DFT results

## amorphous InGaZnO4 quenched at 3 K/ps, O atom (neighbours Zn at 1.99 Å (which has 4 O), In at 2.17 Å (6 O), In at 2.25 Å (6 O), In at 2.27 Å (6 O); 2.47 Å from the defect) at interstitial H (charge 0; as H on metal; nearest metals Zn at 1.8 Å, Zn at 1.9 Å, In at 2.5 Å, Ga at 2.8 Å and Zn at 3.4 Å)
HSE06 on r2SCAN geometries results
remark: a learned potential made the glass; the structure isn't a minimum in HSE06; this form is never the stable one in HSE06
isotropic ¹⁷O hyperfine coupling: -22.4 MHz
principal ¹⁷O hyperfine value (smallest in size): -8.7 MHz
principal ¹⁷O hyperfine value (middle in size): -8.9 MHz
principal ¹⁷O hyperfine value (largest in size): -49.7 MHz